| Crystal | Space group | Method | Colour CIELAB (L*) | Colour CIELAB (a*) | Colour CIELAB (b*) | Colour CIELAB (C*) |
|---|---|---|---|---|---|---|
| Zr4O | R-3, #148 | r2SCAN | 80 | -1 | 3 | 3 |
| HfAuZn | P-62m | r2SCAN | 80 | -1 | 5 | 5 |
| Nb2Co | I4/mcm, #140 | r2SCAN | 83 | 3 | 2 | 3 |
| PtAuIn | Pmc2_1, #26 | r2SCAN | 76 | 4 | 15 | 15 |
| InZr2S4 | P2/m, #10 | r2SCAN+rVV10 | 61 | -2 | -11 | 11 |
| Ni5CuZn6 | Cmmm, #65 | r2SCAN | 78 | 2 | 15 | 15 |
| YCuGa2 | R-3m | r2SCAN | 70 | 3 | 2 | 4 |
| CaCd4 | Immm, #71 | r2SCAN | 84 | 0.00 | 2 | 2 |
| Y5Rh2Sb | I4/mcm, #140 | r2SCAN | 74 | 1 | 3 | 4 |
| WNiRh2 | I4/mmm | r2SCAN | 81 | 2 | -4 | 4 |
| Zr2AgIn | I4/mmm | r2SCAN | 73 | 2 | -2 | 3 |
| Zn4Ga3 | Immm, #71 | r2SCAN | 95 | 0.00 | -1 | 1 |
| Ca2AuZn6 | P-3m1 | r2SCAN | 90 | 0.00 | 4 | 4 |
| TaAgZn2 | P4/mmm | r2SCAN | 76 | 2 | 8 | 8 |
| Sc4Bi2SbSe | P2/m, #10 | r2SCAN+rVV10 | 70 | 0.00 | -2 | 2 |
| LaPdAu4 | P-6m2, #187 | r2SCAN | 77 | 1 | 2 | 2 |